Simulation summary

elementary step CHCH₂CCCHCHC* + * → CHCHCCCHCHC* + H* on Ir(211) / harmonic transition-state theory on r2SCAN+rVV10//rev-vdW-DF2 (remark: the same calculation in rev-vdW-DF2 missed its lab check on barriers) / log10(k_1/s⁻¹), forward step, T = 200 °C: 6.1 / log10(k_1/s⁻¹), forward step, T = 300 °C: 7.5 / log10(k_1/s⁻¹), forward step, T = 400 °C: 8.5 / log10 of the reverse reaction rate per site in s⁻¹ at unit coverages and 300 °C: 2.5
non-crystalline Al₂O₃ with 7.2 surface OH groups per square nanometer, reaction SiMe2(nOct)(NMe2) → SiMe2(nOct)* + NMe2* (SiMe2(nOct)(NMe2) = (dimethylamino)dimethyl(octyl)silane), at a gas pressure of 10 Pa, in a 2.22 nm² simulation cell / transition-state theory on HSE06-D3(BJ)//r2SCAN+rVV10 (remark: r2SCAN+rVV10 missed its lab check on sticking probabilities; a lower path may exist; crowded by its periodic images; one patch of a glass that a learned potential made; other bonds change too; the product can fall back, so it assumes a further step that takes 1 s; the slab has a lower form; with estimated vibrations) / log10 of net reaction events per site per second at 150 °C, disregarding competing reactions: -12.9 / log10 of net reaction events per site per second at 250 °C, disregarding competing reactions: -11.4 / log10 of net reaction events per site per second at 350 °C, disregarding competing reactions: -12.5 / log10 of net reaction events per site per second at 450 °C, disregarding competing reactions: -13.3
gas-phase dissociation SiMeEt⁻ → SiMe⁻ + C2H5 / ωB97M-V//ωB97X-D3(BJ) (remark: not checked against measurements) / energy change on dissociation at 0 K: 2.71 eV
wurtzite ZnO, Cu-H pair (Cu(Zn)–Hᵢ), charge +1, spin 1/2, about Cs symmetry, nucleus: Zn with 4 O at 1.96 to 1.98 Å, 3.37 Å from the atom with the most spin, mean of 2 alike / HSE06 (remark: the isotropic part lacks core polarization) / ⁶⁷Zn HFC tensor eigenvalue of least magnitude: -1.21 MHz / ⁶⁷Zn HFC tensor eigenvalue of intermediate magnitude: -1.77 MHz / largest-magnitude principal value of the ⁶⁷Zn hyperfine tensor: -2.07 MHz
Mg-doped antipolar orthorhombic Pbca HfO₂ with 3.12% Mg on the cation sites and 1.56% charge-compensating O vacancies on the O sites, in-plane cell vectors of the polar phase's (001) plane scaled by 0% biaxial strain, own orientation of lowest energy, one special quasi-random Hf₃₁MgO₆₃ cell / HSE06 on r2SCAN+rVV10 geometries (remark: not checked against measurements) / computed band-gap energy (counting any defect levels): 5.46 eV
w-AlN, Ge-vacancy pair (Ge(Al)–Vac(N)), lowest-energy configuration for each charge state / HSE06 (remark: not checked against measurements) / (+2/+1) charge transition level above the VBM at -1.5% hydrostatic volume change: 2.967 eV / (+2/+1) charge transition level above the VBM at +1.5% hydrostatic volume change: 3.008 eV / ε(+2/+1) − E_VBM at -2% biaxial (001) strain: 3.154 eV / ε(+2/+1) − E_VBM at +2% biaxial (001) strain: 2.806 eV / Fermi level above E_V at which the stable charge state changes between +2 and +1, for the lowest-energy defect orientation at -1% strain under uniaxial stress along [100]: 2.988 eV / Fermi level above E_V at which the stable charge state changes between +2 and +1, for the lowest-energy defect orientation at +1% strain under uniaxial stress along [100]: 2.940 eV
amorphous InGaZnO4 (cooled at 3 K/ps), O atom (of a hydroxyl; neighbours Zn at 1.97 Å (which has 4 O), Zn at 2.05 Å (4 O), In at 2.23 Å (6 O); H at 0.988 Å; 0.99 Å from the defect) at interstitial H (charge +1; as a hydroxyl; nearest metals In at 2.3 Å, Zn at 2.4 Å, Zn at 2.4 Å, Ga at 2.7 Å and In at 2.8 Å) / r²SCAN (remark: not checked against measurements; a learned potential made the glass; includes a lasting rearrangement of the glass; without the cell's charged background, about 0.2 eV higher per unit of positive charge; with the core hole its sign may differ) / initial-state oxygen 1s core-electron binding energy minus its mean value in the film without defects: 0.63 eV / O 1s binding energy shift in the initial-state approximation, relative to the same atom without the defect: 1.55 eV
Si(100)-p(2×2) (clean, buckled dimers), Hf atom (in C9H17HfN2; bonded to 2 N and 5 C, and to 2 Si of the surface) of the adsorbed product of the step HfCp(NMe2)3 → Hf(C5H5)(NMe2)2* + NMe2*, at a coverage of 0.85/nm² / HSE06 ΔSCF on r2SCAN+rVV10 geometries (remark: its lab check passed, but had no case like this; its calibration, in a metal, may not carry over; the product may have lower forms; less sure, as electrons probably drifted into a level that the hole pulls down; less sure for a transition metal in a compound) / BE(Hf 4f7/2) relative to E_vac of the surface prior to adsorption (single-line experimental calibration): 21.02 eV